DFT results

tetragonal Ru2CoPtNi2Al6 (I4mm); SCAN (remark: doubtful: it includes the strain energy of another functional's geometry); energy relative to the composition-weighted average of RuPtNiAl3 and RuCoNiAl3 in their P4mm forms -36.47 meV/atom